First-principles data

According to PET-MAD-S 1.6 (machine-learned potential), Hf5NbRu6 in Immm (remark: without LO-TO splitting) has a highest Γ-point phonon frequency of 202 cm⁻¹. At the rVV10 level, Pd3V2S8 in P-3m1 (remark: without LO-TO splitting) shows a highest Γ-point phonon frequency of 550 cm⁻¹. According to PBEsol, Al5 P4 Sb1 in I4̄ (remark: without LO-TO splitting) has a highest Γ-point phonon frequency of 425 cm⁻¹. According to PET-MAD-S 1.6 (machine-learned potential), Pt₃Pd₂Ga intermetallic in C2/m (remark: without LO-TO splitting) has a highest Γ-point phonon frequency of 247 cm⁻¹. At the PET-OMat-S (machine-learned potential) level, AgHg₂AlSe₄ (silver mercury aluminum selenide) in I4̄2m (remark: without LO-TO splitting) shows a highest Γ-point phonon frequency of 323 cm⁻¹. At the PET-OMat-S+D3(BJ) (machine-learned potential) level, BeZnS₂ (beryllium zinc sulfide) in I4̄2d (remark: without LO-TO splitting) shows a highest Γ-point phonon frequency of 578 cm⁻¹. At the PET-OMat-S (machine-learned potential) level, MgHgZn₂S₄ (magnesium mercury zinc sulfide) in R3m (remark: without LO-TO splitting) shows a highest Γ-point phonon frequency of 362 cm⁻¹. According to PBEsol, Zr₆ZnSb₂ (zirconium zinc antimonide) in P6̄2m (remark: without LO-TO splitting) has a highest Γ-point phonon frequency of 253 cm⁻¹.